First-principles data

Formula; Case; Functional; Remark; Result
clean Co(0001); reaction SiMe2(NMe2)2 → SiMe2(NMe2)* + NMe2* (SiMe2(NMe2)2 = bis(dimethylamino)dimethylsilane), surface cell area 0.84 nm²; rev-vdW-DF2//r²SCAN+rVV10; not checked against measurements; annealed-surface reaction energy, separated reactants to adsorbed products -1.18 eV
gaseous MoCp2H⁺; triplet, cation of: bis(cyclopentadienyl)hydridomolybdenum; ωB97X-D3(BJ); -; "Mo partial atomic charge (Hirshfeld) 0.57 e; sum of Hirshfeld atomic charges over each C5H5 ligand 0.25 e; net Hirshfeld charge on the single-atom hydrogen ligand of the central molybdenum -0.07 e; integrated spin density on the Mo atom (Hirshfeld partitioning) 1.69; Hirshfeld spin population on each cyclopentadienyl ligand 0.15; Hirshfeld ρs of the terminal H at the central Mo 0.02"